Calculated properties

Crystal; Symmetry; System; Functional; Lithium uptake in atoms per formula unit
BaTa2O6; Pmma; element: Li; the filling of voids (r²SCAN); 0.5
RbTaSBr4; C2, no. 5; element: Li; the filling of voids (r²SCAN+rVV10); 2
MgMnO3; R-3; -; the filling of voids (a learned potential's choice of filling); 0.5
SrBiVO5; Pbca, no. 61; element: Li; the filling of voids (a learned potential's choice of filling); 0.12
Ba3FeSbO7; Cmcm, no. 63; element: Li; the filling of voids (a learned potential's choice of filling); 1